Calculated properties

Calculations on AuYZn$_{11}$ (C2/m) with r2SCAN meta-GGA yield a bulk modulus B$_{0}$ of 100 GPa.